r²SCAN predicts that Ta₅Ga₃B in P6₃/mcm, hexagonal has a DOS(EF) of 0.24 per eV per atom.
r²SCAN predicts that Ca₂Pt₅Cu₂In in P4/mbm, tetragonal has a worst-axis resistivity scaling figure of merit ρ0 × λ of 23.6 ×10⁻¹⁶ Ω m².
HSE06 gives CrF3·2H2O in P21/c a largest absolute integrated magnetization in any Cr atomic sphere of 2.42 μB.
r²SCAN predicts that LaIr3Al2 in P6/mmm has a V/N of 18 Å³/atom.
r²SCAN gives HfTi₂Ga₂ in P4/mbm, tetragonal a N_5d(EF) of Hf in states/(eV·Hf atom) of 0.83, a N_3d(EF) of Ti in states/(eV·Ti atom) of 1.10, a N_4s(EF) of Ga in states/(eV·Ga atom) of 0.007 and a N_4p(EF) of Ga in states/(eV·Ga atom) of 0.17.
r²SCAN predicts that Lu₂HgO₄ in C2/m, monoclinic has a calculated lowest direct bandgap including spin-orbit interaction of 2.45 eV.
r2SCAN+rVV10 gives Y₈GeP₃Te₃ in R3̄m, rhombohedral a DOS at EF with SOC of 0.42 per eV per atom.
r²SCAN gives MnPtGa in P6̄2m, hexagonal a N_3d(EF) of Mn in states/(eV·Mn atom) of 0.28, a N_5d(EF) of Pt in states/(eV·Pt atom) of 0.31, a N_4s(EF) of Ga in states/(eV·Ga atom) of 0.057 and a N_4p(EF) of Ga in states/(eV·Ga atom) of 0.34.
r2SCAN+U predicts that RbCuPdF₅ in Imma, orthorhombic has a 4p orbital population per Rb atom (occupied states) of 6.0, an occupied Rb 4p band center relative to the valence band maximum of -9.94 eV, a 3d orbital population per Cu atom (occupied states) of 9.1, an occupied Cu 3d band center relative to the valence band maximum of -4.98 eV, a 4d orbital population per Pd atom (occupied states) of 8.4 and an occupied Pd 4d band center relative to the valence band maximum of -2.34 eV.
r2SCAN+U gives Cs₂RbPuBr₆ in P2₁/c, monoclinic a Pu–Br nearest-neighbor distance of 2.87 Å, a Rb–Br nearest-neighbor distance of 3.34 Å and a Cs–Br nearest-neighbor distance of 3.65 Å.
r2SCAN shifted to the HSE06 gap gives BaSrYNbO₆ in P222, orthorhombic a direct absorption edge (α = 1 μm⁻¹) of 4.87 eV, a calculated blueshift of the absorption onset from the bandgap of 0.29 eV, a direct absorption edge (α = 10 μm⁻¹) of 5.09 eV, a direct contribution to the absorption coefficient at 589 nm of 0.00 per μm and an ideal solar cell efficiency for a 0.5 μm thick absorber with direct absorption only of 0.0 %.
r2SCAN+rVV10 predicts that GaUBr₆ in C2/m, monoclinic has an in-plane electron effective mass of 3.7 mₑ, an electron DOS effective mass of 8.4 mₑ, an effective conduction band density of states (300 K) of 6.1e+20 cm⁻³, a separation between the lowest conduction band and the next one of the same spin of 0.03 eV, a mh of 1.5 mₑ and a hole effective mass parallel to the layers of 1.0 mₑ.